DFT results

PET-OMAD-S (machine-learned potential) predicts that SrInBi (P6_3/mmc) has a C11 of 48.25 GPa, a C12 of 50.63 GPa, a C13 of 17.18 GPa, a C33 of 41.96 GPa and a C44 of 12.38 GPa.
PBEsol gives NaScTe2 (I4/mcm) (remark: doubtful: the cell is unstable against strain in DFT) a C11 of 19.70 GPa, a C12 of 25.60 GPa, a C13 of 9.42 GPa, a C33 of 77.78 GPa and a C44 of -7.00 GPa.
EAM (force field) gives Cu3Co (Fm-3m) (remark: not the ground state) a C11 of 120.6 GPa, a C12 of 135.8 GPa and a C44 of 86.85 GPa.
PBE predicts that W3Nb (Pm-3m) (remark: doubtful: the cell is unstable against strain in DFT) has a C11 of -38.93 GPa, a C12 of 395.9 GPa and a C44 of -181.3 GPa.
PET-MAD-S 1.6 (machine-learned potential) predicts that AuSbAsCl (R3m) has a C11 of 37.51 GPa, a C12 of 25.59 GPa, a C13 of 16.81 GPa, a C33 of 29.63 GPa and a C44 of 0.08 GPa.
PET-OMat-S (machine-learned potential) predicts that WIrAl3 (I4mm) has a C11 of 135.7 GPa, a C12 of 246.8 GPa, a C13 of 142.8 GPa, a C33 of 255.4 GPa and a C44 of 109.8 GPa.
MACE-MPA-0 (machine-learned potential) gives PbZnTe2 (P-4m2) (remark: doubtful: the cell is unstable against strain in DFT) a C11 of 36.40 GPa, a C12 of 17.53 GPa, a C13 of 29.64 GPa, a C33 of 54.18 GPa and a C44 of -9.12 GPa.
MACE-MPA-0 (machine-learned potential) gives BaCaCd2O4 (P4/mmm) a C11 of 192.6 GPa, a C12 of 114.8 GPa, a C13 of 6.01 GPa, a C33 of 124.1 GPa and a C44 of -12.46 GPa.
LDA gives BiGaN2 (P3m1) (remark: doubtful: the cell is unstable against strain in DFT) a C11 of 224.7 GPa, a C12 of 83.04 GPa, a C13 of 44.71 GPa, a C33 of 108.2 GPa and a C44 of -65.15 GPa.
PET-OMat-S (machine-learned potential) gives Hf2GeSn (R3m) a C11 of 85.89 GPa, a C12 of 80.11 GPa, a C13 of 89.31 GPa, a C33 of 158.9 GPa and a C44 of 28.98 GPa.
PET-MAD-S 1.6 (machine-learned potential) gives Li6Pb5Al (P3m1) a C11 of 51.76 GPa, a C12 of 21.44 GPa, a C13 of 23.22 GPa, a C33 of 56.10 GPa and a C44 of -0.45 GPa.
MACE-MPA-0 (machine-learned potential) gives Al2InGaO6 (P-6m2) a C11 of 245.7 GPa, a C12 of 256.0 GPa, a C13 of 81.00 GPa, a C33 of 260.8 GPa and a C44 of 79.22 GPa.
PBEsol gives KTl2AsO4 (I-42m) (remark: doubtful: the cell is unstable against strain in DFT) a C11 of 65.57 GPa, a C12 of 41.38 GPa, a C13 of 23.62 GPa, a C33 of 50.71 GPa and a C44 of -0.38 GPa.
PET-MAD-S 1.6 (machine-learned potential) predicts that SnPF (P-6m2) has a C11 of 118.0 GPa, a C12 of 108.1 GPa, a C13 of 55.24 GPa, a C33 of 111.1 GPa and a C44 of -22.62 GPa.
SevenNet-l3i5+D3(BJ) (machine-learned potential) predicts that SrSnO2 (P4mm) (remark: doubtful: it relaxed to a cell whose proportions differ from the given one's by over 8%) has a C11 of 78.60 GPa, a C12 of 95.40 GPa, a C13 of 52.74 GPa, a C33 of 60.52 GPa and a C44 of 25.99 GPa.
PBEsol predicts that LaScO3 (P3m1) (remark: doubtful: the cell is unstable against strain in DFT) has a C11 of 201.9 GPa, a C12 of 157.3 GPa, a C13 of 83.57 GPa, a C33 of 142.3 GPa and a C44 of 66.85 GPa.